Calculated properties

formula & symmetry & theory & result \\
\hline
tetragonal CuPt2Rh & #123 & r2SCAN & imaginary part of the interband dielectric function at 3 eV 12; imaginary part of the interband dielectric function at 5 eV 4.5 \\
monoclinic Bi3SnIn2 & #11 & r2SCAN+rVV10 & imaginary part of the interband dielectric function at 0.5 eV 200; imaginary part of the interband dielectric function at 0.75 eV 113; imaginary part of the interband dielectric function at 1 eV 79; imaginary part of the interband dielectric function at 1.25 eV 62; imaginary part of the interband dielectric function at 1.5 eV 43; imaginary part of the interband dielectric function at 2 eV 21 \\
Cu3Te4 & C2/m & r2SCAN & imaginary part of the interband dielectric function at 0.5 eV 113; imaginary part of the interband dielectric function at 0.75 eV 65; imaginary part of the interband dielectric function at 1 eV 39; imaginary part of the interband dielectric function at 1.25 eV 23; imaginary part of the interband dielectric function at 1.5 eV 16; imaginary part of the interband dielectric function at 2 eV 6.8 \\
tetragonal Fe5Mn2Cr & #139 & r2SCAN & imaginary part of the interband dielectric function at 0.5 eV 92; imaginary part of the interband dielectric function at 0.75 eV 49; imaginary part of the interband dielectric function at 1 eV 38; imaginary part of the interband dielectric function at 1.25 eV 33; imaginary part of the interband dielectric function at 1.5 eV 30; imaginary part of the interband dielectric function at 2 eV 21 \\
CoZn13 & C2/m & r2SCAN & imaginary part of the interband dielectric function at 3 eV 22; imaginary part of the interband dielectric function at 5 eV 3.9 \\
hexagonal Au2Ag3Pd & #191 & r2SCAN & imaginary part of the interband dielectric function at 0.5 eV 47; imaginary part of the interband dielectric function at 0.75 eV 28; imaginary part of the interband dielectric function at 1 eV 22; imaginary part of the interband dielectric function at 1.25 eV 18; imaginary part of the interband dielectric function at 1.5 eV 15; imaginary part of the interband dielectric function at 2 eV 12 \\
tetragonal WNb8 & #139 & r2SCAN & imaginary part of the interband dielectric function at 3 eV 19; imaginary part of the interband dielectric function at 5 eV 23 \\
Y3Pd2In4 & P-6 & r2SCAN & imaginary part of the interband dielectric function at 0.5 eV 26; imaginary part of the interband dielectric function at 0.75 eV 26; imaginary part of the interband dielectric function at 1 eV 28; imaginary part of the interband dielectric function at 1.25 eV 30; imaginary part of the interband dielectric function at 1.5 eV 29; imaginary part of the interband dielectric function at 2 eV 20 \\
rhombohedral In4Y3Ca & #166 & r2SCAN & imaginary part of the interband dielectric function at 3 eV 10; imaginary part of the interband dielectric function at 5 eV 5.8 \\
orthorhombic GaLa2Ge3 & #69 & r2SCAN & imaginary part of the interband dielectric function at 0.5 eV 80; imaginary part of the interband dielectric function at 0.75 eV 47; imaginary part of the interband dielectric function at 1 eV 40; imaginary part of the interband dielectric function at 1.25 eV 34; imaginary part of the interband dielectric function at 1.5 eV 26; imaginary part of the interband dielectric function at 2 eV 15 \\
tetragonal NbTa2Zr & #123 & r2SCAN & imaginary part of the interband dielectric function at 3 eV 15; imaginary part of the interband dielectric function at 5 eV 21 \\
tetragonal AgCu3Y2Ge4 & #115 & r2SCAN & imaginary part of the interband dielectric function at 0.5 eV 71; imaginary part of the interband dielectric function at 0.75 eV 38; imaginary part of the interband dielectric function at 1 eV 27; imaginary part of the interband dielectric function at 1.25 eV 20; imaginary part of the interband dielectric function at 1.5 eV 20; imaginary part of the interband dielectric function at 2 eV 19 \\